First-principles data

rutile (TiO$_{2}$), neutral titanium-site vacancy (V$_{\mathrm{Ti}}$), 24-atom cell | PBEsol (remark: doubtful: the moment doesn't fit the electron count, so bands are partly filled on this k-mesh) | calculated widest gap near the Fermi level: 1.721 eV | calculated gap between filled and empty levels: 0.000 eV [measured: undoped TiO2 (rutile, P42/mnm): band gap = 3.0 eV]
CdZn3S3Se (R3m) | BLYP | calculated widest gap near the Fermi level: 1.644 eV | calculated gap between filled and empty levels: 1.644 eV